Simulation summary

crystal	functional	result
F-43m InSb(111)A on R-3m Ba3P2O8(0001)	r2SCAN+rVV10	interface dipole (ID) 2.27 eV
P-4m2 InGaAs2(100) [zincblende (110)] on Pn-3m Cu2O(110)	r2SCAN+rVV10	interface dipole (ID) 0.17 eV
I-42d CuAlSe2(101) on I-42d ZnSnP2(101), fit 2	r2SCAN+rVV10	interfacial dipole step Δ_dip 0.09 eV
rhombohedral Ni3Se2(10-11)/orthorhombic Zn2SnO4(001) [spinel (100)] interface	r2SCAN+rVV10	interface dipole (ID) 0.44 eV
fcc Ag(111)/SiO2(101) (I-42d) interface	r2SCAN+rVV10	interface dipole (ID) -1.14 eV
GaSe on GeBi2Te4	r2SCAN+rVV10	interfacial dipole shift -0.027 eV
C15 ZrW2(111)/orthorhombic PdF4(100) interface	r2SCAN+rVV10	interface dipole (ID) -7.59 eV
P63/mmc AuSn(10-11) on Pnma Ca2Ge(100)	r2SCAN+rVV10	interface dipole (ID) 2.07 eV
bcc Mo(100)/SiO2(001) (P41212) interface	r2SCAN+rVV10	interface dipole (ID) -1.04 eV
cubic LaSn3(100)/cubic Cu3NbS4(100) interface	r2SCAN+rVV10	interface dipole (ID) -1.31 eV
BiI3/In2Se3-tet vdW heterojunction	r2SCAN+rVV10	interfacial dipole shift -0.025 eV
Bi2Te2S/PdS2 vdW heterojunction	r2SCAN+rVV10	interfacial dipole shift -0.039 eV
tetragonal Bi2O2Te(103)/cubic InP(110) interface	r2SCAN+rVV10	interface dipole (ID) -0.47 eV
Pnma Pt2Ge3(100) on P63mc AlN(10-10)	r2SCAN+rVV10	interface dipole (ID) 0.28 eV
PbBi2Te4 on Bi2Te3	r2SCAN+rVV10	interfacial dipole shift -0.01 eV
cubic Ge(110)/perovskite GdScO3(001) interface	r2SCAN+rVV10	interface dipole (ID) 1.64 eV
HfSeS on PdSe2	r2SCAN+rVV10	interfacial dipole shift 0.035 eV
cubic NiAl(110)/rhombohedral LaSb5O12(10-14) interface	r2SCAN+rVV10	interface dipole (ID) -0.20 eV
arsenene on PtO2	r2SCAN+rVV10	interfacial dipole shift -0.247 eV
tetragonal MgSiAs2(101)/cubic TiCoSb(110) interface	r2SCAN+rVV10	interface dipole (ID) 0.09 eV
hexagonal V2AlC(0001)/tetragonal AgLaOS(001) interface	r2SCAN+rVV10	interface dipole (ID) -0.02 eV
Pm-3m Ti3AlN(110) on I-43d Sc4C3(110)	r2SCAN+rVV10	interface dipole (ID) 0.70 eV
Fd-3m Ge(110) on Pnnm FeSe2(101)	r2SCAN+rVV10	interface dipole (ID) -0.01 eV
PbFI/In2Se3-oct vdW heterojunction	r2SCAN+rVV10	interfacial dipole shift -0.108 eV